DFT results

At the PBE level, the α-tin monosulfide(110) surface (film thickness 9.5 Å) shows an electron affinity χ of 4.2 eV. When SnS (Pnma) is measured, the electron affinity is 3.65 eV (single crystal, 300 K, XPS and IPES).
According to LDA, the arsenopyrite-type RuSbTe(001) surface (film thickness 6.1 Å) has an electron affinity χ of 4.9 eV.
According to PBEsol, the (001) facet of huanzalaite (magnesium tungstate) (film thickness 4.9 Å) has an electron affinity χ of 3.4 eV.
According to LDA, an ultrathin sheet of Janus SnSSe (N = 4 layers) (remark: doubtful) has an electron affinity χ of 6.0 eV.
According to PBEsol, the (11-20) surface of wurtzite GaP (space group P63mc) (3.9 Å film) has an electron affinity χ of 3.9 eV. Measurements on GaP (F-43m) find an electron affinity of 4 eV (300 K).
According to PBE+D3, the zinc-blende SnGe(110) surface (10.8 Å slab, dangling bonds saturated with H) has an electron affinity χ of 3.9 eV.
At the HSE06 level, an ultrathin sheet of Sb3GaSe3STe2 (remark: doubtful) shows an electron affinity χ of 4.4 eV.
According to PBEsol+D3, a sheet of MgSn5O6 (space group Pmm2) (2 layers) (remark: doubtful) has an electron affinity χ of 3.6 eV.
At the rev-vdW-DF2 level, the Zn3SO2(110) surface (space group Cmc21) (film thickness 5.1 Å) shows an electron affinity χ of 4.5 eV.
At the HSE06@PBE level, the Pb2SnS2Se(11-20) surface (space group P3m1) (film thickness 8.5 Å) shows an electron affinity χ of 3.2 eV.
At the PBE0@PBE level, the rhombohedral germanium telluride(11-20) surface (film thickness 6.2 Å) shows an electron affinity χ of 3.9 eV. In the lab, GeTe (R3m) shows an electron affinity of 4.2 eV (2e+20 carriers per cm³, from Al-Al2O3-GeTe junction, tunnelling).
According to LDA, the Ag2GeS3(100) surface (space group Cmc21) (film thickness 11.7 Å) has an electron affinity χ of 4.8 eV.